compound & space group & case & functional & remark & result \\
\hline
MnAuAg intermetallic & I4mm, #107 & (110) facet, 11.7 Å thick & PBEsol+DMFT & - & largest lasting moment of a d shell in the paramagnet 3.966 μB; largest instantaneous moment of a d shell 4.031 μB \\
Y2RuCo intermetallic & P4/mmm, #123 & Ni_{Co}, substituted fraction x = 1/8 & PBEsol+DMFT & doubtful: the result may owe much to the strain of another method's geometry & largest lasting moment of a d shell in the paramagnet 0.657 μB \\
CoPd intermetallic & Pmma, #51 & - & PBEsol+DMFT & - & largest lasting moment of a d shell in the paramagnet 1.663 μB; largest instantaneous moment of a d shell 1.905 μB; mass enhancement of the quasiparticles 4.915 \\
CaCoSb2 & P4/nmm & Au substituting for Co, 1 in 8 & PBEsol+DMFT & - & largest lasting moment of a d shell in the paramagnet 0.627 μB; largest instantaneous moment of a d shell 1.494 μB \\
Cu2CdSiSe4 & Pmn2_1, #31 & Nb_{Cd}, substituted fraction x = 1/4 & PBEsol+DMFT & - & largest lasting moment of a d shell in the paramagnet 1.768 μB; largest instantaneous moment of a d shell 2.187 μB \\
NbAu4 intermetallic & R-3m, #166 & - & PBEsol+DMFT & - & largest lasting moment of a d shell in the paramagnet 0.134 μB; largest instantaneous moment of a d shell 1.760 μB; mass enhancement of the quasiparticles 1.074 \\
HfCoPdIn & F-43m & Cu substituting for Pd, 1 in 8 & PBEsol+DMFT & - & largest lasting moment of a d shell in the paramagnet 0.844 μB; largest instantaneous moment of a d shell 1.557 μB \\
Ta3MoSi2C6 & P3m1, #156 & V_{Ta}⁰ (site 1 of 3), calculated in a cell of 48 atoms & PBEsol+DMFT & - & largest lasting moment of a d shell in the paramagnet 0.276 μB; largest instantaneous moment of a d shell 1.754 μB \\
zirconium titanium selenide (ZrTiSe4) & P2/m, #10 & Bi_{Se} (next to 2 Ti and 1 Zr), substituted fraction x = 1/16 & PBEsol+DMFT & - & largest lasting moment of a d shell in the paramagnet 0.098 μB; largest instantaneous moment of a d shell 1.494 μB \\
Ti3NbMn4 & Pmmm & Cd substituting for Mn (next to 4 Nb and 4 Ti), 25% Cd & PBEsol+DMFT & - & largest lasting moment of a d shell in the paramagnet 0.427 μB; largest instantaneous moment of a d shell 1.992 μB \\
rubidium chromium chloride (RbCrCl3) & C2/c, #15 & - & PBEsol+DMFT & not the ground state & largest lasting moment of a d shell in the paramagnet 3.950 μB; largest instantaneous moment of a d shell 4.001 μB \\
gupeiite (Fe3Si) & - & Pd_{Fe} (next to 8 Fe), 4.17% Pd doping & PBEsol+DMFT & - & largest lasting moment of a d shell in the paramagnet 2.295 μB; largest instantaneous moment of a d shell 2.578 μB \\
Zr3Rh2AuAl3 & P-62m & neutral N interstitial, 27-atom cell & PBEsol+DMFT & - & largest lasting moment of a d shell in the paramagnet 0.082 μB; largest instantaneous moment of a d shell 1.246 μB \\
Mg12RhIn3 intermetallic & P4/mmm, #123 & Pb_{In} (site 2 of 2), substituted fraction x = 1/6 & PBEsol+DMFT & - & largest lasting moment of a d shell in the paramagnet 0.030 μB; largest instantaneous moment of a d shell 0.933 μB \\
Ni2AuIn4 intermetallic & - & (10-11) slab, slab thickness of about 7 Å, surface indexed in the ordered cell & PBEsol+DMFT & - & largest lasting moment of a d shell in the paramagnet 0.049 μB; largest instantaneous moment of a d shell 0.950 μB; mass enhancement of the quasiparticles 1.141 \\
Co3Se4O10Cl2 & C2/m, #12 & Ga_{Co} (site 1 of 2), substituted fraction x = 1/6 & PBEsol+DMFT & - & largest lasting moment of a d shell in the paramagnet 2.887 μB; largest instantaneous moment of a d shell 2.909 μB \\